Computed values

According to DFT-r2SCAN, cubic CaF$_2$(331) surface has a surface energy of 0.65 J m⁻². Experiment gives CaF2 (Fm-3m) a surface energy of 0.45 J/m² (298 K).
At the DFT-r2SCAN level, hexagonal Mo$_2$Tl$_3$LiO$_8$(11$\bar{2}$0) surface (space group P6$_3$mc) shows a surface energy of 0.28 J m⁻².
According to DFT-r2SCAN, orthorhombic SnTl$_2$Te$_3$(110) surface (space group Pnma) (remark: perhaps lowered by a distortion) has a surface energy of 0.18 J m⁻².
At the r2SCAN+rVV10 level, triclinic WSrN$_3$(001) surface (space group P1) (remark: may be polar) shows a surface energy of 1.36 J m⁻².